Calculated properties

At the DD-r²SCANH with spin-orbit coupling level, stibiotantalite (TaSbO4) shows a DD-r2SCANH minimum direct gap minus fundamental gap of 0.00 eV.
At the DD-r²SCANH with spin-orbit coupling level, BaMg2N2 (barium magnesium nitride) in P-3m1 shows a DD-r2SCANH minimum direct gap minus fundamental gap of 0.33 eV.